First-principles data

gas-phase dissociative electron attachment e⁻ + Pt(OH)(dmap) → Pt(dmap) + OH⁻, dmap: 1-dimethylamino-2-propoxo
functional: B2GP-PLYP-D3(BJ)//ωB97X-D3(BJ)
remark: not checked against measurements
minimum energy thermochemically required for the reaction at 0 K: 2.34 eV

α-quartz GeO$_{2}$, substitutional sulfur on the oxygen site, charge +1, spin 1/2, about C1 symmetry, nucleus: O with 2 Ge at 1.74 to 1.75 Å, 2.94 Å from the atom with the most spin
functional: hybrid DFT (HSE06)
remark: a lower, rearranged state exists
¹⁷O principal hyperfine coupling constant (smallest in magnitude): 2.22 MHz
¹⁷O HFC principal value A$_{ii}$ (second largest in magnitude): 2.36 MHz
¹⁷O HFC principal value A$_{ii}$ (greatest in magnitude): -9.75 MHz
core spin-polarisation contribution to A$_{iso}$(¹⁷O): 3.14 MHz

Cl on O's site in amorphous Ga-Zn oxide (Ga:Zn = 1:1)
functional: DFT (r2SCAN)
remark: a learned potential made the glass; not checked against measurements
SD over sites of the energy of incorporation from ½Cl$_{2}$ into an existing oxygen vacancy (charge 0 before, +1 after, Fermi level at the conduction band edge): 0.43 eV
SD over sites of the energy of incorporation from ½Cl$_{2}$ into an existing oxygen vacancy (charge +2 before, +1 after, Fermi level at the conduction band edge): 0.47 eV

low-density a-InGaZnO$_{4}$ (ρ = 4.75 g/cm³), In atom (bonded to 5 O; 3.65 Å from the defect) at an O vacancy with one H 3.0 Å away (charge -1; as H on metal; the missing O was bonded to 2 In and 1 Zn; the metals nearest to the vacant site are In at 1.4 Å, In at 2.4 Å, Zn at 2.6 Å, Ga at 3.1 Å and In at 3.7 Å)
functional: LAK on r2SCAN geometries
remark: such values missed their lab check, which had only other elements; a learned potential made the glass; metals trap two of the electrons, and in HSE06 such forms are almost never as stable as charge +1
QCC C_Q for In-115: 333 MHz